[r2SCAN ΔSCF on r2SCAN+rVV10 geometries] clean (-111)-oriented monoclinic HfO2 surface, surface O atom (bonded to 2 Hf, and to Ta of the adsorbate; 0.1 Å above the adsorbate-free surface's top heavy atom) beside reacted TaF5 (split into F4Ta (on Hf and O) and F (on Hf)), 0.76 nm⁻² coverage (remark: its lab check passed, but had no case like this; other products may be lower): O 1s binding energy (referenced to the vacuum level of the adsorbate-free surface, calibrated to one measured line) = 535.86 eV, O 1s CLS relative to the substrate component = 0.37 eV, initial-state contribution to the substrate-referenced oxygen 1s binding-energy shift = 0.08 eV, final-state relaxation term in BE(O 1s) − BE(substrate O 1s) = 0.29 eV
[PBEsol ΔSCF on r2SCAN+rVV10 geometries] hydroxylated α-cristobalite SiO2(101) (single silanols, 4.9 OH/nm²), surface O atom (bonded to H and Si, and to Ga of the adsorbate; level with the adsorbate-free surface's top heavy atom) beside the adsorbed product of the step O-GaEt2* → O-Ga(CH2CH2)* + C2H6 (earlier: GaEt3 binds at O-H and loses Et as C2H6), 0.61 nm⁻² coverage (remark: its lab check passed, but had no case like this; the product may have lower forms): O 1s binding energy (referenced to the vacuum level of the adsorbate-free surface, calibrated to one measured line) = 539.60 eV, O 1s CLS relative to the substrate component = 1.65 eV